| crystal | space group | system | functional | remark | result |
|---|---|---|---|---|---|
| (111) Ni surface | - | d$_{slab}$ = 4.1 Å | GGA-PBE | - | mean nearest-neighbour (NN) spacing 2.444 angstrom; film thickness measured between the outermost atomic centers 1.977 angstrom; shortest interatomic distance d$_{min}$ 2.444 angstrom |
| Li$_{6}$CdCl$_{8}$ | Fm$\bar{3}$m | - | SevenNet-0+D3(BJ) (machine-learned potential) | - | bulk modulus K 40 GPa |
| GeSi4C4Sn | P3m1 | P substituting for C (site 1 of 4), 1 in 12 | GGA-PBEsol | doubtful: it includes the strain energy of another functional's geometry | energy of substitution 0.6 eV |
| CuInSe$_{2}$ | R3m | - | GGA-PBE | - | average DOS within approximately ±0.4 eV of the Fermi level 0.147 states/eV per atom |
| Ge3Si2C | P3m1 | Al substituting for Ge (site 2 of 3), 16.7% Al | GFN1-xTB (tight binding) | - | average DOS within approximately ±0.4 eV of the Fermi level 0.233 states/eV per atom |
| MgInAl10 | C2/m | - | MACE-MPA-0 (machine-learned potential) | - | volume 18 Å³/atom |
| Ti$_{3}$Co$_{3}$SiGe$_{2}$ | P$\bar{6}$ | - | LDA | - | volume 13 Å³/atom |
| MgH$_{4}$ZnO$_{4}$ | P2/m | free-standing 2D crystal, layer number N = 1 | PBE+D3(BJ) | - | ΔE$_{f}$ -1.4 eV/atom |